Calculated properties

Calculations on LaScSi3 [Cmcm] with r2SCAN yield a per-atom electron population of the occupied Si(3p) states of 2.9 and an occupied Si 3p band center relative to the Fermi level of -3.69 eV.